Calculated properties

crystal & space group & system & functional & result & experiment \\
\hline
ZrPd5Zn & P4/mmm & - & HSE06 & calculated band gap 0.0 eV & - \\
ZrB & Pnma & - & PBEsol & volume 13 Å³ per atom & - \\
LaF3 & P63/mmc & +2% uniaxial strain along [0001], other dimensions held & PBEsol & onset of strong absorption (10 per μm) 6.482 eV; reflectance at 589 nm 7.462 %; refractive index at 589 nm 1.752; extinction coefficient at 589 nm 0.000; refractive index at 193 nm 2.297; extinction coefficient at 193 nm 0.075 & unstrained LaF3 (P-3c1): refractive index = 1.639 (single crystal, at 325 nm, 300 K) \\
TlLiHgTe2 & I-4m2 & - & LDA & volume 27 Å³ per atom & - \\
Sr2HfPtO6 & Fm-3m & at 10 GPa & mBJ & median energy of the optical transitions 8.613 eV & - \\
YbHg2P2 & P-3m1 & - & r²SCAN & formation energy -0.4 eV per atom & - \\
Ni3Cu2Ga & Cmmm & +1% uniaxial strain along [001] & r²SCAN & calculated band gap 0.0 eV & - \\
Hf2ZrGe2 & P4/mbm & - & BEEF-vdW & formation energy -0.7 eV per atom & - \\
UAu2Si2 & I4/mmm & - & v2-sregTM & magnetic moment 0.0 μB per atom & - \\
TiCo6Ge6 & P6/mmm & - & mBEEF & density of states within about 0.4 eV of the Fermi level 0.537 states/eV per atom & - \\
SbGa3P2As2 & R3m & - & r²SCAN & density of states within about 0.2 eV of the Fermi level 0.318 states/eV per atom & - \\
SnAg2SbBi2 & Cm & - & rev-vdW-DF2 & density of states within about 0.2 eV of the Fermi level 0.367 states/eV per atom & - \\
ordered Rb0.5Li0.5AgSe & C2/m & - & evGW0@r²SCAN & calculated band gap 3.7 eV & - \\
Rb2CoF6 & Fm-3m & -2.4% uniaxial strain along [001] & r²SCAN & magnetic moment 0.6 μB per atom & - \\
La5Ga4 & C2/m & - & PBEsol & formation energy -0.5 eV per atom & - \\
Mg4Pd3In & P4/mmm & - & r²SCAN & volume 17 Å³ per atom & - \\